Computed values

A neutral O vacancy defect in scandium tantalate (ScTaO₄) (Pbcn, No. 60) was studied in DFT (r2SCAN), where its change of the net moment by a vacancy equals 0.00 μB. A neutral O vacancy in NbO(AsO4) (P4/n) was studied in DFT (r2SCAN), where its change of the net moment by a vacancy equals 0.00 μB. A neutral O vacancy defect in cobalt pyrophosphate (Co₂P₂O₇) (P2₁/c, No. 14) was studied in r2SCAN+U, where its change of the net moment by a vacancy equals 0.00 μB. Within DFT (r2SCAN), a neutral Br vacancy defect in Hg₂As₃Br (C2/c, No. 15) is found to have a change of the net moment by a vacancy of 0.00 μB. A neutral N vacancy in AlZr7N8 (Fm-3m) was studied in DFT (r2SCAN), where its change of the net moment by a vacancy equals 0.00 μB. A neutral O vacancy defect in ZrTi₂O₆ (P1, No. 1) was studied in r2SCAN+U, where its change of the net moment by a vacancy equals 2 μB. A neutral Te vacancy in Li2TeCl6 (P321) was studied in r2SCAN+rVV10, where its change of the net moment by a vacancy equals 0.00 μB. Within DFT (r2SCAN), a neutral O vacancy defect in BiAlO₃ (Pcca, No. 54) is found to have a change of the net moment by a vacancy of 0.00 μB.